Simulation summary

Calculations on the (110) face of W8Mo intermetallic in #139 (film 13.4 angstroms in thickness) with HSE06 yield an average DOS within approximately ±0.2 eV of the Fermi level of 0.509 states/eV per atom.
With r2SCAN, we obtain for ZrVCN in #166 an average DOS within approximately ±0.2 eV of the Fermi level of 0.477 states/eV per atom.
Calculations on the (100) NpAsS surface in #129 (film 3.8 angstroms in thickness) with SOGGA yield an average DOS within approximately ±0.2 eV of the Fermi level of 2.565 states/eV per atom, a spin polarisation near the Fermi level of 96.53 % and a maximum spin magnetic moment on a single atom of 3.707 μB.
Calculations on the (101) face of Zr4IrPt intermetallic in #124 (film 6.3 angstroms in thickness) with HSE06 yield an average DOS within approximately ±0.2 eV of the Fermi level of 0.665 states/eV per atom.